{"formula": "AlB2-type VB2", "case": "+3% [0001]/[1-100] shear strain", "xc": "PBEsol", "minimum optical phonon frequency ω_min at the Γ point (imaginary modes negative) [cm⁻¹]": 458.0}
{"formula": "Hf2NbIrO8", "sg": "Cmm2", "xc": "PBEsol", "minimum optical phonon frequency ω_min at the Γ point (imaginary modes negative) [cm⁻¹]": 60.00}
{"formula": "orthorhombic RuRhAl", "sg": "#63", "xc": "HSE06", "minimum optical phonon frequency ω_min at the Γ point (imaginary modes negative) [cm⁻¹]": -47.04}
{"formula": "wolframite-type ScTaO4", "sg": "P2/c", "case": "-1% uniaxial strain along [100]", "xc": "r2SCAN", "minimum optical phonon frequency ω_min at the Γ point (imaginary modes negative) [cm⁻¹]": 115.8, "average ε∞": 4.661, "static refractive index n(0) averaged over directions": 2.159}
{"formula": "rhombohedral Ca2RhAl3", "sg": "#166", "xc": "MACE-MPA-0 (machine-learned potential)", "minimum optical phonon frequency ω_min at the Γ point (imaginary modes negative) [cm⁻¹]": 105.3}
{"formula": "tetragonal LiAlI4", "sg": "#82", "case": "-0.5% (100) biaxial strain", "xc": "r2SCAN", "minimum optical phonon frequency ω_min at the Γ point (imaginary modes negative) [cm⁻¹]": 31.01}
{"formula": "monoclinic La2CoRh2Ni", "sg": "#12", "case": "uniaxially strained by +0.8% along [010]", "xc": "PBEsol", "minimum optical phonon frequency ω_min at the Γ point (imaginary modes negative) [cm⁻¹]": 86.81}
{"formula": "gray antimony (Sb)", "case": "+1.12% [1-100]/[0001] shear strain", "xc": "r2SCAN", "minimum optical phonon frequency ω_min at the Γ point (imaginary modes negative) [cm⁻¹]": 113.1}
{"formula": "atokite (Pd3Sn)", "case": "-1.5% (111) biaxial strain", "xc": "SG4", "minimum optical phonon frequency ω_min at the Γ point (imaginary modes negative) [cm⁻¹]": 117.2}
{"formula": "LiZn2ScSe4", "sg": "I-42m", "xc": "PBEsol0", "minimum optical phonon frequency ω_min at the Γ point (imaginary modes negative) [cm⁻¹]": 68.86}
{"formula": "trigonal HfTa3CN3", "sg": "#156", "xc": "SevenNet-l3i5 (machine-learned potential)", "minimum optical phonon frequency ω_min at the Γ point (imaginary modes negative) [cm⁻¹]": 72.91}
{"formula": "Cd3In2GaP3Se3", "sg": "Cm", "case": "at 3 GPa", "xc": "MACE-MPA-0+D3(BJ) (machine-learned potential)", "minimum optical phonon frequency ω_min at the Γ point (imaginary modes negative) [cm⁻¹]": 39.00}